HSE06 on r2SCAN geometries predicts that a Zn atom (bonded to 4 O at 1.86 to 2.39 Å) in a-InGaZnO4 at a low density of 5.24 g/cm³ (sample 1, generated by quenching, no defect introduced) (remark: such values missed their lab check; a learned potential made the glass) has a QCC C_Q for Zn-67 of 41.9 MHz.